Simulation summary

BeBC3N3 (No. 160) / r2SCAN / density: 1.16 g/cm³ / energy above competing phases: 577 meV/atom / cohesive energy: 5.97 eV/atom
Rb2In4O7 (No. 162) / r²SCAN+rVV10 / density: 6.13 g/cm³ / energy above competing phases: 21 meV/atom / cohesive energy: 4.30 eV/atom; vs experiment: density 6.13 g/cm³ (calculated from X-ray cell)
ScTi2S4Cl3 (No. 147) / r²SCAN+D4 / density: 2.59 g/cm³ / energy above competing phases: 28 meV/atom
KVBr6 (No. 15) / r2SCAN / density: 3.95 g/cm³ / energy above competing phases: 60 meV/atom / cohesive energy: 2.75 eV/atom
Fe2TiSi (No. 123) / r2SCAN / density: 6.90 g/cm³ / cohesive energy: 5.08 eV/atom / states at Fermi level: 0.056 per eV per atom
CaThSe2 (R-3m) / r2SCAN / density: 6.91 g/cm³ / energy above competing phases: 77 meV/atom / cohesive energy: 5.21 eV/atom / states at Fermi level: 0.50 per eV per atom
fergusonite yttrium orthoniobate (No. 15) / r2SCAN / density: 5.53 g/cm³ / energy above competing phases: -113 meV/atom / cohesive energy: 7.12 eV/atom; vs experiment: density 5.57 g/cm³ (β-fergusonite, calculated from cell)
CsRuIrAs2 (No. 66) / r2SCAN / density: 7.87 g/cm³ / energy above competing phases: 6 meV/atom / cohesive energy: 4.55 eV/atom / states at Fermi level: 0.16 per eV per atom
L21 Ni2FeAl / r2SCAN / density: 7.17 g/cm³ / energy above competing phases: 48 meV/atom / cohesive energy: 4.74 eV/atom / states at Fermi level: 0.96 per eV per atom
Cr2Se2IBr (No. 40) / r²SCAN+rVV10 / density: 5.28 g/cm³ / cohesive energy: 3.46 eV/atom
CsNbB2O6 (Cm) / r2SCAN / density: 3.83 g/cm³ / energy above competing phases: -11 meV/atom / cohesive energy: 6.37 eV/atom
Pb(HCO2)2 (Imm2) / r2SCAN / density: 4.51 g/cm³ / energy above competing phases: 185 meV/atom / cohesive energy: 4.78 eV/atom
Ca2ZrTiO6 (R3) / r2SCAN / density: 4.07 g/cm³ / energy above competing phases: 41 meV/atom / cohesive energy: 6.64 eV/atom
Sr2P2Se6 (P21/c) / r2SCAN / density: 4.31 g/cm³ / energy above competing phases: -146 meV/atom / cohesive energy: 3.69 eV/atom
orthorhombic lithium orthothiostannate / r2SCAN / density: 2.56 g/cm³ / energy above competing phases: -4 meV/atom / cohesive energy: 3.59 eV/atom; vs experiment: density 2.552 g/cm³ (orthorhombic, X-ray density)
NaPH2Se4 (No. 43) / r²SCAN+rVV10 / density: 3.44 g/cm³ / energy above competing phases: 54 meV/atom / cohesive energy: 2.80 eV/atom